[r2SCAN] Fe₄Co₈Ga₃Ge [No. 166]: modulus of elasticity in shear = 105 GPa, Young's modulus (Y) = 269 GPa
[r²SCAN+rVV10] wulfenite (PbMoO4) [I41/a]: modulus of elasticity in shear = 28 GPa, Young's modulus (Y) = 75 GPa; vs expt.: shear modulus 24.45 GPa (298 K, Hill average from single-crystal elastic constants, ultrasonic pulse), Young's modulus 66 GPa
[r²SCAN+U] MgNiO₂ [No. 141]: modulus of elasticity in shear = 122 GPa, Young's modulus (Y) = 302 GPa
[r2SCAN] Zr₃RuO [No. 63]: modulus of elasticity in shear = 74 GPa, Young's modulus (Y) = 193 GPa
[r²SCAN+rVV10] BaTaS₃ [No. 194]: modulus of elasticity in shear = 16 GPa, Young's modulus (Y) = 45 GPa
[r2SCAN] Nb₇B₆C₃ [No. 65]: modulus of elasticity in shear = 214 GPa, Young's modulus (Y) = 516 GPa
[r²SCAN+U] Cu8CoMn7O16 [P-1]: modulus of elasticity in shear = 45 GPa, Young's modulus (Y) = 122 GPa
[r²SCAN+U] LiNiSbO₄ [No. 74]: modulus of elasticity in shear = 64 GPa, Young's modulus (Y) = 161 GPa